DFT results

formula  case  method  remark  (3+/2+) level relative to the valence band maximum [eV]  (2+/+) level relative to the valence band maximum [eV]  (+/−) level relative to the valence band maximum [eV]
Sb atom inserted into amorphous AlN  ensemble mean over amorphous models, lowest-energy site in each  DD-PBE0 on r2SCAN geometries  not checked against measurements; a learned potential made the glass  1.01  1.19  2.96